{"formula": "tetragonal Mg3 Y4", "sg": "I4/mmm, No. 139", "xc": "r2SCAN", "electrons per atom (filled shells, Y 4d)": 2.2, "band centre from the Fermi level (filled shells, Y 4d) [eV]": -1.01}
{"formula": "tetragonal Cu4 In6 Y1", "sg": "I-42m, No. 121", "xc": "r2SCAN", "electrons per atom (filled shells, Y 4d)": 2.2, "band centre from the Fermi level (filled shells, Y 4d) [eV]": -2.27, "electrons per atom (filled shells, Cu 3d)": 9.7, "band centre from the Fermi level (filled shells, Cu 3d) [eV]": -3.86, "electrons per atom (filled shells, In 5s)": 1.2, "band centre from the Fermi level (filled shells, In 5s) [eV]": -5.88}